Simulation summary

Formula & Symmetry & Case & Functional & Result \\
\hline
NdMg$_2$Ag & No. 225 & (210) surface & r2SCAN & γ$_{surf}$ 0.96 J m-2 \\
Mg$_4$VO$_5$ & No. 12 & - & r2SCAN+rVV10 & vertical energy gap from the conduction band edge to the next band up 1.04 eV; closest approach in energy of the top valence band to the next lower band around the VBM 0.00 eV; effective hole mass m$_h$* along the direction of smallest mass 3.17 m_0; depth of the highest opposite-spin valence state below the valence band maximum 0.00 eV; vertical energy spacing from the valence band edge to the next band below 0.07 eV \\
Al$_{15}$Ge$_{16}$VO$_{48}$ & No. 149 & - & r2SCAN & shear elastic modulus 75 GPa; tensile modulus 193 GPa \\
HfWTc$_2$ & No. 225 & - & r2SCAN & V/N 16.0 Å^3/atom \\